Relaxed structures from a DFT study of these cases:
- an O vacancy with added 2 F near the interface of Al2O3 on Si(001)
- an O vacancy near the interface of Al2O3 on Si(001)

They can include metastable forms and reference structures, such as a clean host or a free molecule. Learned potentials proposed many of the starting structures, and made any amorphous part.

A periodic cell (Al54F2H4O92Si104), relaxed in r2SCAN:
256
Lattice="10.8885 0 0 0 10.8885 0 0.0498 0.3116 31.9149" pbc="T T T"
O 1.444 4.256 0.019
O 4.025 7.101 0.098
Si 8.363 2.584 0.544
Si 0.23 5.306 0.515
Si 5.095 5.93 0.528
Si 5.993 10.443 0.489
Si 7.722 8.777 0.631
Si 10.684 0.441 0.681
Si 2.553 3.203 0.686
Si 3.036 8.264 0.708
Si 6.849 1.353 1.833
Si 1.367 6.978 1.794
Si 6.789 6.99 1.831
Si 1.417 1.564 1.946
Si 9.553 4.18 1.861
Si 9.474 9.708 1.881
Si 4.087 4.359 1.978
Si 4.298 9.695 1.991
Si 5.497 2.857 3.142
Si 8.191 5.607 3.146
Si 2.825 0.173 3.221
Si 0.017 8.328 3.163
Si 8.186 0.153 3.34
Si 10.879 2.872 3.309
Si 2.688 5.679 3.302
Si 5.527 8.286 3.364
Si 6.835 4.243 4.527
Si 9.536 6.978 4.549
Si 1.395 9.697 4.536
Si 4.132 1.56 4.585
Si 1.359 4.269 4.631
Si 9.542 1.525 4.669
Si 4.083 6.984 4.661
Si 6.857 9.664 4.698
Si 0.047 0.151 5.948
Si 5.47 5.586 5.933
Si 5.463 0.183 5.975
Si 2.746 2.898 5.952
Si 8.169 2.92 5.961
Si 10.885 5.636 5.959
Si 8.223 8.306 6
Si 2.724 8.364 5.966
Si 1.383 1.527 7.317
Si 6.817 1.557 7.33
Si 4.107 4.255 7.305
Si 9.531 4.274 7.326
Si 1.37 6.996 7.321
Si 6.819 6.951 7.322
Si 4.083 9.714 7.33
Si 9.579 9.698 7.324
Si 2.724 0.171 8.695
Si 8.203 0.188 8.659
Si 5.445 2.913 8.682
Si 10.892 2.892 8.671
Si 2.751 5.623 8.655
Si 8.178 5.618 8.699
Si 5.454 8.337 8.669
Si 0.028 8.356 8.692
Si 4.078 1.549 10.023
Si 1.375 4.268 10.005
Si 6.814 4.258 10.05
Si 4.101 6.97 10.046
Si 9.535 7.018 10.03
Si 6.827 9.723 10.005
Si 9.532 1.539 10.067
Si 1.362 9.706 10.078
Si 5.476 0.216 11.349
Si 0.021 5.651 11.344
Si 2.701 2.888 11.375
Si 8.139 2.888 11.426
Si 5.498 5.64 11.419
Si 2.726 8.319 11.403
Si 8.179 8.386 11.389
Si 10.877 0.171 11.45
Si 4.126 4.207 12.684
Si 9.513 4.332 12.674
Si 4.128 9.725 12.655
Si 6.777 1.524 12.824
Si 1.341 1.558 12.789
Si 1.348 6.962 12.776
Si 6.86 7.046 12.783
Si 9.489 9.713 12.834
Si 2.784 5.544 14.006
Si 2.777 11.021 14.031
Si 10.78 2.978 14.057
Si 8.272 5.705 14.124
Si 5.48 8.459 14.074
Si 8.091 0.165 14.245
Si 5.387 2.885 14.172
Si 10.844 8.309 14.164
Si 4.085 7.034 15.25
Si 1.406 4.207 15.364
Si 6.796 4.401 15.372
Si 1.366 9.729 15.376
Si 9.396 1.687 15.506
Si 4.022 1.43 15.552
Si 9.573 6.976 15.687
Si 6.735 9.691 15.69
Si 0.358 0.647 16.436
Si 2.105 2.283 16.562
Si 5.645 5.985 16.619
Si 2.618 8.192 16.62
Si 0.499 5.821 16.764
Si 7.902 3.007 16.891
F 6.324 2.121 16.996
Si 5.591 0.423 17.118
Si 7.96 8.127 17.051
O 1.538 7.049 17.167
O 6.815 6.945 17.31
H 4.905 5.332 17.72
F 7.391 0.345 17.841
O 3.58 8.739 17.789
H 0.06 0.327 17.86
O 2.188 2.337 18.229
O 0.444 5.032 18.207
O 8.15 3.277 18.432
O 8.541 8.702 18.441
O 5.194 0.47 18.746
Al 1.093 3.611 19.246
Al 1.613 0.838 19.296
O 1.491 10.015 19.277
Al 3.743 8.264 19.441
Al 7.1 0.769 19.551
O 2.541 4.655 19.576
O 5.424 7.588 19.602
O 0.356 2.049 19.699
Al 1.194 6.029 19.75
O 8.838 0.546 19.823
O 5.48 4.653 19.825
O 7.949 5.581 19.849
Al 6.288 6.142 20.008
O 2.275 7.459 20
Al 8.688 9.566 20
O 10.722 7.173 20.093
Al 7.592 3.749 20.152
O 6.608 2.234 20.339
Al 4.445 0.213 20.417
Al 0.891 8.754 20.369
O 6.916 10.078 20.383
O 2.889 1.033 20.523
Al 3.945 4.396 20.562
O 0.324 4.657 20.586
Al 9.888 1.602 20.706
Al 9.157 6.588 20.701
O 4.291 9.398 20.686
O 10.221 9.559 20.86
Al 5.999 8.659 21.017
O 8.134 8.056 21.117
O 9.085 3.131 21.164
O 4.16 3.006 21.623
O 6.123 6.611 21.768
O 5.243 0.701 21.939
O 3.44 5.467 21.991
O 10.701 0.903 22.076
Al 2.832 1.886 22.075
Al 5.868 2.465 22.088
O 6.94 4.03 22.059
O 1.436 9.186 22.129
Al 10.466 4.413 22.152
O 9.109 5.659 22.237
O 1.55 3.096 22.392
Al 10.706 10.005 22.545
Al 4.678 6.436 22.75
O 6.221 9.106 22.77
O 7.392 1.64 22.922
Al 8.267 8.408 22.904
Al 6.693 10.895 22.922
Al 8.348 3.096 22.977
Al 2.205 4.626 22.974
O 0.749 5.583 23.067
Al 7.254 5.551 23.099
O 10.045 8.283 23.222
O 4.011 7.929 23.274
O 8.375 10.183 23.262
O 2.224 0.881 23.368
O 10.095 3.139 23.447
Al 2.468 8.741 23.434
Al 0.467 1.789 23.545
O 5.312 2.706 23.973
O 5.52 5.542 23.98
Al 0.061 6.966 23.973
O 7.685 7.119 23.962
O 7.979 4.325 24.312
Al 5.015 9.152 24.291
O 10.779 10.794 24.271
O 3.022 4.111 24.427
O 5.768 10.806 24.522
O 1.508 7.813 24.599
Al 4.779 4.185 24.713
O 3.244 9.736 24.742
Al 9.159 10.457 24.847
Al 2.195 0.427 25.115
Al 5.106 1.402 25.103
O 1.072 2.043 25.32
O 10.274 6.141 25.372
Al 8.893 5.043 25.599
Al 7.423 7.653 25.649
O 3.483 1.566 25.732
O 5.736 8.259 25.658
O 8.572 9.023 25.712
Al 2.341 3.16 25.867
O 8.583 0.588 26.194
Al 2.035 8.423 26.219
O 7.736 6.074 26.448
O 1.471 10.205 26.449
O 4.507 4.324 26.49
O 1.869 4.91 26.539
O 5.907 2.01 26.569
O 9.894 4.206 26.816
O 3.498 7.42 26.773
Al 0.304 5.732 26.926
Al 3.408 5.687 27.071
Al 7.382 1.354 27.181
O 0.829 7.508 27.198
Al 5.21 8.091 27.427
Al 8.246 9.733 27.372
Al 4.741 2.844 27.678
O 7.27 8.271 27.697
Al 0.425 10.849 27.74
O 2.74 2.889 27.75
Al 9.694 2.963 27.997
O 9.958 9.707 27.962
O 7.983 2.635 28.179
Al 7.632 6.57 28.173
O 7.069 10.872 28.219
O 10.632 1.505 28.338
O 5.675 6.521 28.267
O 4.698 9.41 28.379
O 9.462 6.862 28.514
Al 10.661 8.116 28.491
O 0.539 5.208 28.689
O 4.439 1.337 28.766
Al 1.926 4.178 28.905
O 3.332 5.266 28.855
O 1.804 10.927 28.939
Al 2.711 1.526 28.954
O 5.614 3.759 28.958
Al 5.465 10.741 29.116
O 7.974 5.21 29.297
Al 5.018 5.384 29.422
Al 7.297 3.622 29.524
Al 9.827 5.393 29.614
O 9.92 3.502 29.685
O 1.657 2.671 29.912
O 0.569 8.563 29.904
Al 10.857 2.06 30.184
Al 1.397 9.934 30.381
O 5.703 10.923 30.834
O 0.382 0.417 31.033
O 5.529 5.554 31.04
O 7.534 3.151 31.148
O 10.287 6.022 31.157
H 8.191 8.714 31.16
H 3.434 2.894 31.531
O 2.631 9.633 31.495
O 9.781 1.987 31.883

A periodic cell (Al54F2H4O92Si104), relaxed in r2SCAN:
256
Lattice="10.8885 0 0 0 10.8885 0 0.0498 0.3116 31.9149" pbc="T T T"
O 1.445 4.256 0.019
O 4.025 7.101 0.098
Si 8.363 2.584 0.545
Si 0.23 5.306 0.515
Si 5.096 5.93 0.528
Si 5.993 10.442 0.489
Si 7.722 8.777 0.631
Si 10.684 0.441 0.682
Si 2.554 3.203 0.687
Si 3.036 8.264 0.708
Si 6.849 1.353 1.834
Si 1.368 6.977 1.794
Si 6.79 6.99 1.831
Si 1.418 1.564 1.946
Si 9.553 4.18 1.861
Si 9.474 9.708 1.881
Si 4.087 4.359 1.978
Si 4.298 9.694 1.992
Si 5.497 2.857 3.142
Si 8.191 5.608 3.146
Si 2.826 0.173 3.221
Si 0.018 8.328 3.163
Si 8.186 0.153 3.341
Si 10.88 2.872 3.309
Si 2.689 5.679 3.302
Si 5.527 8.286 3.364
Si 6.836 4.243 4.527
Si 9.537 6.977 4.55
Si 1.396 9.697 4.536
Si 4.133 1.56 4.586
Si 1.36 4.269 4.631
Si 9.543 1.525 4.669
Si 4.084 6.983 4.661
Si 6.858 9.664 4.698
Si 0.048 0.15 5.948
Si 5.471 5.586 5.933
Si 5.464 0.183 5.975
Si 2.747 2.898 5.952
Si 8.17 2.92 5.962
Si 10.886 5.636 5.959
Si 8.224 8.306 6
Si 2.725 8.364 5.966
Si 1.384 1.527 7.317
Si 6.819 1.556 7.33
Si 4.108 4.255 7.305
Si 9.532 4.274 7.326
Si 1.371 6.996 7.321
Si 6.82 6.95 7.322
Si 4.084 9.714 7.33
Si 9.58 9.698 7.324
Si 2.724 0.171 8.695
Si 8.204 0.187 8.659
Si 5.446 2.913 8.682
Si 10.893 2.891 8.671
Si 2.752 5.622 8.655
Si 8.179 5.618 8.699
Si 5.455 8.337 8.669
Si 0.029 8.356 8.692
Si 4.079 1.549 10.023
Si 1.376 4.268 10.005
Si 6.815 4.258 10.05
Si 4.102 6.97 10.045
Si 9.536 7.017 10.03
Si 6.828 9.723 10.005
Si 9.533 1.539 10.067
Si 1.363 9.705 10.078
Si 5.476 0.215 11.348
Si 0.021 5.651 11.344
Si 2.701 2.888 11.375
Si 8.139 2.888 11.426
Si 5.499 5.64 11.419
Si 2.727 8.318 11.403
Si 8.18 8.386 11.389
Si 10.878 0.171 11.45
Si 4.127 4.207 12.684
Si 9.513 4.332 12.674
Si 4.129 9.725 12.654
Si 6.778 1.524 12.824
Si 1.342 1.559 12.789
Si 1.348 6.962 12.775
Si 6.861 7.046 12.783
Si 9.489 9.713 12.834
Si 2.784 5.544 14.005
Si 2.778 11.021 14.031
Si 10.78 2.978 14.057
Si 8.271 5.705 14.124
Si 5.481 8.458 14.073
Si 8.091 0.165 14.244
Si 5.387 2.885 14.172
Si 10.844 8.309 14.163
Si 4.085 7.034 15.249
Si 1.405 4.207 15.364
Si 6.795 4.402 15.372
Si 1.366 9.729 15.375
Si 9.396 1.687 15.506
Si 4.022 1.431 15.552
Si 9.572 6.976 15.687
Si 6.734 9.691 15.69
Si 0.358 0.648 16.433
Si 2.105 2.284 16.561
Si 5.644 5.986 16.619
Si 2.617 8.192 16.619
Si 0.498 5.821 16.763
Si 7.901 3.007 16.891
F 6.322 2.12 16.996
Si 5.591 0.422 17.119
Si 7.959 8.128 17.051
O 1.537 7.049 17.166
O 6.815 6.945 17.309
H 4.903 5.335 17.72
F 7.389 0.345 17.841
O 3.579 8.739 17.789
H 0.06 0.327 17.858
O 2.187 2.338 18.229
O 0.443 5.033 18.207
O 8.149 3.276 18.432
O 8.54 8.703 18.441
O 5.193 0.469 18.747
Al 1.091 3.611 19.245
Al 1.612 0.839 19.294
O 1.489 10.015 19.277
Al 3.742 8.262 19.44
Al 7.098 0.768 19.551
O 2.539 4.654 19.577
O 5.423 7.588 19.602
O 0.355 2.049 19.699
Al 1.192 6.03 19.75
O 8.837 0.546 19.823
O 5.478 4.653 19.826
O 7.948 5.58 19.85
Al 6.287 6.141 20.008
O 2.273 7.459 20
Al 8.687 9.566 20
O 10.72 7.173 20.093
Al 7.592 3.748 20.152
O 6.607 2.234 20.34
Al 4.443 0.212 20.417
Al 0.89 8.755 20.368
O 6.916 10.077 20.384
O 2.887 1.033 20.523
Al 3.943 4.396 20.562
O 0.32 4.658 20.585
Al 9.887 1.601 20.706
Al 9.156 6.587 20.701
O 4.29 9.397 20.686
O 10.219 9.559 20.86
Al 5.998 8.658 21.017
O 8.133 8.055 21.117
O 9.084 3.13 21.164
O 4.158 3.005 21.623
O 6.122 6.611 21.768
O 5.242 0.7 21.939
O 3.439 5.467 21.991
O 10.7 0.902 22.076
Al 2.829 1.887 22.074
Al 5.867 2.465 22.088
O 6.939 4.03 22.059
O 1.435 9.186 22.13
Al 10.466 4.412 22.152
O 9.108 5.658 22.238
O 1.547 3.097 22.39
Al 10.704 10.005 22.545
Al 4.677 6.436 22.75
O 6.22 9.105 22.77
O 7.391 1.639 22.923
Al 8.266 8.408 22.904
Al 6.691 10.894 22.921
Al 8.346 3.095 22.977
Al 2.204 4.626 22.975
O 0.748 5.583 23.067
Al 7.253 5.55 23.1
O 10.044 8.282 23.222
O 4.01 7.928 23.275
O 8.373 10.182 23.262
O 2.222 0.882 23.368
O 10.093 3.138 23.448
Al 2.467 8.74 23.434
Al 0.465 1.788 23.546
O 5.311 2.706 23.973
O 5.518 5.542 23.98
Al 0.059 6.966 23.973
O 7.684 7.119 23.963
O 7.978 4.324 24.313
Al 5.014 9.152 24.291
O 10.777 10.795 24.271
O 3.02 4.11 24.427
O 5.766 10.806 24.522
O 1.507 7.812 24.599
Al 4.778 4.184 24.714
O 3.243 9.736 24.741
Al 9.157 10.457 24.847
Al 2.194 0.427 25.115
Al 5.106 1.402 25.103
O 1.071 2.042 25.321
O 10.273 6.141 25.372
Al 8.892 5.043 25.599
Al 7.421 7.653 25.649
O 3.482 1.565 25.733
O 5.735 8.259 25.658
O 8.57 9.022 25.712
Al 2.34 3.159 25.868
O 8.582 0.588 26.194
Al 2.033 8.422 26.22
O 7.735 6.073 26.449
O 1.47 10.205 26.449
O 4.506 4.324 26.49
O 1.868 4.91 26.54
O 5.906 2.01 26.57
O 9.893 4.206 26.817
O 3.497 7.42 26.774
Al 0.303 5.732 26.926
Al 3.407 5.687 27.072
Al 7.38 1.354 27.182
O 0.827 7.507 27.199
Al 5.209 8.09 27.428
Al 8.245 9.733 27.373
Al 4.74 2.844 27.679
O 7.269 8.271 27.697
Al 0.424 10.849 27.741
O 2.739 2.889 27.751
Al 9.693 2.963 27.998
O 9.957 9.706 27.963
O 7.982 2.634 28.18
Al 7.631 6.57 28.174
O 7.068 10.872 28.22
O 10.631 1.505 28.339
O 5.673 6.521 28.267
O 4.697 9.41 28.379
O 9.46 6.862 28.515
Al 10.66 8.116 28.492
O 0.538 5.208 28.69
O 4.438 1.337 28.767
Al 1.925 4.178 28.906
O 3.331 5.266 28.856
O 1.804 10.927 28.939
Al 2.711 1.526 28.955
O 5.613 3.759 28.959
Al 5.464 10.741 29.117
O 7.974 5.21 29.297
Al 5.017 5.383 29.422
Al 7.296 3.622 29.525
Al 9.826 5.393 29.615
O 9.919 3.502 29.686
O 1.656 2.671 29.913
O 0.568 8.563 29.905
Al 10.856 2.06 30.185
Al 1.397 9.934 30.381
O 5.702 10.923 30.834
O 0.381 0.417 31.034
O 5.529 5.554 31.041
O 7.533 3.151 31.149
O 10.287 6.022 31.158
H 8.192 8.715 31.161
H 3.435 2.895 31.531
O 2.631 9.632 31.496
O 9.78 1.987 31.884

A periodic cell (Al54F2H4O92Si104), relaxed in r2SCAN:
256
Lattice="10.8885 0 0 0 10.8885 0 0.0498 0.3116 31.9149" pbc="T T T"
O 1.435 4.242 0.031
O 4.014 7.09 0.102
Si 8.358 2.579 0.543
Si 0.225 5.298 0.522
Si 5.088 5.922 0.531
Si 5.987 10.434 0.49
Si 7.713 8.765 0.636
Si 10.678 0.438 0.679
Si 2.545 3.19 0.697
Si 3.029 8.255 0.714
Si 6.843 1.345 1.833
Si 1.361 6.968 1.802
Si 6.779 6.979 1.839
Si 9.544 4.172 1.865
Si 9.468 9.699 1.878
Si 1.407 1.553 1.954
Si 4.081 4.348 1.982
Si 4.292 9.684 1.996
Si 5.488 2.843 3.146
Si 2.813 0.157 3.225
Si 8.178 5.593 3.154
Si 0.006 8.316 3.166
Si 8.177 0.142 3.341
Si 10.868 2.861 3.314
Si 2.68 5.666 3.308
Si 5.516 8.275 3.371
Si 6.824 4.225 4.536
Si 1.384 9.682 4.543
Si 4.12 1.544 4.588
Si 1.349 4.256 4.636
Si 9.524 6.964 4.554
Si 9.532 1.511 4.674
Si 4.073 6.969 4.669
Si 6.848 9.653 4.703
Si 5.457 5.569 5.941
Si 0.034 0.134 5.954
Si 5.447 0.167 5.98
Si 2.733 2.88 5.956
Si 8.158 2.9 5.971
Si 10.871 5.62 5.964
Si 2.711 8.346 5.974
Si 8.21 8.29 6.006
Si 1.37 1.509 7.322
Si 6.802 1.535 7.338
Si 4.092 4.235 7.311
Si 9.517 4.259 7.335
Si 6.807 6.933 7.329
Si 1.355 6.978 7.329
Si 4.071 9.693 7.338
Si 9.565 9.68 7.331
Si 2.71 0.151 8.7
Si 8.174 0.153 8.667
Si 5.439 2.902 8.69
Si 10.875 2.87 8.675
Si 2.732 5.598 8.661
Si 8.165 5.604 8.711
Si 5.438 8.31 8.68
Si 10.9 8.336 8.7
Si 4.079 1.524 10.018
Si 1.356 4.246 10.015
Si 9.52 7.002 10.047
Si 6.816 9.677 10.031
Si 9.495 1.52 10.056
Si 6.797 4.256 10.07
Si 4.085 6.936 10.053
Si 1.347 9.685 10.083
Si 10.826 0.145 11.426
Si 5.464 0.185 11.354
Si 2.708 2.868 11.359
Si 8.119 2.874 11.432
Si 10.885 5.629 11.358
Si 2.711 8.285 11.401
Si 8.158 8.335 11.44
Si 5.482 5.632 11.458
Si 1.31 1.538 12.713
Si 4.117 4.176 12.705
Si 9.477 4.324 12.695
Si 4.127 9.674 12.65
Si 6.763 1.502 12.824
Si 1.332 6.938 12.783
Si 6.841 7.009 12.88
Si 9.464 9.698 12.856
Si 2.668 10.94 13.924
Si 10.826 2.985 14.002
Si 2.785 5.536 14.015
Si 5.361 2.822 14.19
Si 8.203 5.582 14.238
Si 10.809 8.268 14.168
Si 5.489 8.499 14.15
Si 8.092 0.191 14.267
Si 4.122 6.99 15.262
Si 3.824 1.388 15.402
Si 9.511 1.69 15.445
Si 1.377 4.229 15.371
Si 1.361 9.665 15.366
Si 6.78 4.175 15.555
Si 9.517 6.973 15.701
Si 6.693 9.848 15.786
Si 0.372 0.583 16.429
Si 2.034 2.286 16.549
Si 2.645 8.156 16.616
Si 5.662 5.922 16.653
Si 0.463 5.844 16.773
Si 8.104 2.806 17.034
Si 5.247 0.572 17.09
Si 7.911 8.182 17.05
F 5.565 2.201 17.241
O 1.531 7.05 17.173
O 6.813 6.954 17.275
F 7.598 1.182 17.668
H 10.886 0.296 17.842
H 4.868 5.41 17.786
O 3.586 8.743 17.787
O 2.208 2.334 18.211
O 0.442 5.044 18.21
O 8.497 8.774 18.434
O 8.339 3.422 18.474
O 5.278 0.353 18.763
Al 1.094 3.628 19.241
Al 1.641 0.856 19.291
O 1.508 10.036 19.271
Al 3.77 8.269 19.44
Al 7.089 0.821 19.481
O 2.545 4.664 19.566
O 5.466 7.625 19.583
O 0.373 2.056 19.691
Al 1.203 6.048 19.741
O 8.834 0.569 19.755
O 5.477 4.691 19.829
O 7.959 5.63 19.868
Al 6.294 6.166 20.012
O 2.291 7.473 19.993
Al 8.69 9.604 20.001
O 10.733 7.2 20.089
Al 7.662 3.789 20.155
O 6.643 2.283 20.303
Al 0.905 8.776 20.36
O 6.933 10.132 20.383
Al 4.474 11.081 20.438
O 2.929 1.041 20.509
Al 3.948 4.418 20.554
O 0.337 4.679 20.586
Al 9.89 1.607 20.682
Al 9.17 6.627 20.713
O 4.305 9.385 20.715
O 10.23 9.593 20.845
Al 6.04 8.674 21.013
O 8.139 8.096 21.119
O 9.118 3.146 21.177
O 4.179 3.028 21.614
O 6.13 6.649 21.766
O 5.267 0.729 21.934
O 6.969 4.057 22.05
O 3.447 5.489 21.985
O 10.695 0.922 22.068
Al 2.859 1.902 22.063
Al 5.894 2.496 22.062
Al 10.48 4.432 22.15
O 1.443 9.202 22.122
O 9.127 5.686 22.241
O 1.569 3.109 22.379
Al 10.712 10.023 22.539
Al 4.686 6.458 22.744
O 6.249 9.13 22.769
O 7.41 1.665 22.904
Al 8.268 8.438 22.914
Al 6.714 10.921 22.915
Al 8.37 3.115 22.981
Al 2.217 4.642 22.968
O 0.763 5.599 23.066
Al 7.267 5.572 23.1
O 10.052 8.299 23.21
O 4.025 7.949 23.278
O 8.397 10.213 23.263
O 2.237 0.896 23.35
Al 2.479 8.759 23.428
Al 0.484 1.811 23.529
O 10.116 3.163 23.455
O 5.332 2.727 23.963
O 5.531 5.559 23.969
Al 0.067 6.982 23.967
O 7.695 7.139 23.965
O 7.99 4.342 24.311
Al 5.029 9.174 24.288
O 10.803 10.806 24.265
O 3.034 4.127 24.42
O 5.783 10.828 24.513
O 1.515 7.833 24.592
Al 4.792 4.201 24.705
O 3.254 9.757 24.733
Al 9.182 10.478 24.849
Al 2.201 0.442 25.103
Al 5.119 1.423 25.092
O 1.086 2.057 25.306
O 10.285 6.157 25.369
Al 8.905 5.058 25.599
O 3.495 1.582 25.718
Al 7.434 7.671 25.653
O 5.748 8.279 25.655
O 8.585 9.041 25.706
Al 2.355 3.172 25.858
O 8.599 0.607 26.192
Al 2.043 8.437 26.215
O 7.746 6.087 26.447
O 1.484 10.22 26.447
O 4.518 4.339 26.483
O 1.879 4.919 26.537
O 5.918 2.024 26.563
O 9.904 4.218 26.815
O 3.507 7.432 26.766
Al 0.314 5.743 26.923
Al 3.417 5.699 27.065
Al 7.391 1.368 27.178
O 0.839 7.519 27.195
Al 5.217 8.103 27.422
Al 8.258 9.748 27.369
O 2.753 2.898 27.743
Al 4.751 2.857 27.672
O 7.284 8.283 27.689
Al 0.439 10.859 27.742
Al 9.704 2.974 27.995
O 9.97 9.718 27.959
O 7.993 2.647 28.176
Al 7.642 6.581 28.173
O 7.079 10.884 28.215
O 10.643 1.516 28.335
O 5.685 6.537 28.268
O 4.707 9.422 28.374
O 9.471 6.872 28.514
Al 10.67 8.126 28.488
O 0.548 5.219 28.687
O 4.452 1.349 28.763
O 3.341 5.278 28.848
Al 1.936 4.188 28.894
O 1.817 10.936 28.942
Al 2.723 1.537 28.951
O 5.623 3.773 28.951
Al 5.475 10.751 29.114
O 7.983 5.221 29.297
Al 5.026 5.395 29.418
Al 7.305 3.632 29.523
Al 9.836 5.402 29.614
O 9.928 3.511 29.685
O 1.667 2.683 29.904
O 0.577 8.573 29.9
Al 10.866 2.07 30.183
Al 1.405 9.942 30.382
O 5.702 10.92 30.834
O 0.388 0.425 31.032
O 5.528 5.554 31.041
O 7.534 3.153 31.145
O 10.291 6.024 31.162
H 8.178 8.698 31.165
H 3.424 2.876 31.543
O 2.628 9.628 31.504
O 9.777 1.985 31.881
